When the surface reaction CF3C(O)2CHC(CF3)O(ads) + O(ads) → CF3C(O)2CC(CF3)O(ads) + OH(ads) on Ir(100) is calculated with RPBE//rev-vdW-DF2, the activation barrier from the separately adsorbed reactants is 0.85 eV.
When TiCl* + H* → Ti* + HCl* over the Si/Ti-terminated Ti5Si3 (0001) surface is calculated with optB88-vdW//rev-vdW-DF2 (remark: the same calculation in rev-vdW-DF2 missed its lab check; the program warned about an electronic state; the path's real top is probably higher; probably too high; only an estimate, as no saddle converged), the activation barrier from the separately adsorbed reactants is 3.45 eV.